Calculations on a vacancy of B in BN (F-43m) (charge -2, spin 1/2, about C3v symmetry, nucleus: B with 4 N at 1.56 Å, 3.83 Å from the atom with the most spin, mean of 3 alike) with HSE06 (remark: in a test radical the isotropic part was over 25% off the all-electron value) yield a smallest-magnitude principal value of the ¹¹B hyperfine tensor of 0.94 MHz, a middle ¹¹B hyperfine tensor eigenvalue (ordered by magnitude) of 0.95 MHz, a ¹¹B principal hyperfine component Azz (largest in magnitude) of 3.47 MHz and a core polarisation term of the ¹¹B isotropic HFCC of -0.37 MHz. With HSE06, we obtain for B replacing Si next to Cu in an interstitial position (B_Si–Cu_i) in alpha-quartz silica (charge +1, spin 1/2, about C1 symmetry, nucleus: B with 4 O at 1.39 to 1.59 Å and 1 Cu at 2.53 Å, part of the defect, 2.53 Å from the atom with the most spin) (remark: in a test radical the isotropic part was over 25% off the all-electron value) a smallest-magnitude principal value of the ¹¹B hyperfine tensor of 0.10 MHz, a middle ¹¹B hyperfine tensor eigenvalue (ordered by magnitude) of -3.19 MHz, a ¹¹B principal hyperfine component Azz (largest in magnitude) of -4.40 MHz and a core polarisation term of the ¹¹B isotropic HFCC of 0.18 MHz.